Compound; System; Method; Remark; Solute binding energy at the most stable site relative to a substitutional site in bulk IrAl, negative if bound [eV]
S_Ir at the Σ3 (112)[1-10] STGB in CsCl-type IrAl; one solute atom per 0.88 nm²; PBEsol; not checked against measurements; -1.00